Simulation summary

Formula, Space group, Case, Method, d_max from Ge to its first coordination shell [Å], ε_zz (z normal to the (010) plane) [%]
ordered Sn₀.₅Ge₀.₅O₂, Pmn2₁, +1% (010) biaxial strain, DFT-PBE, 1.997, -1.196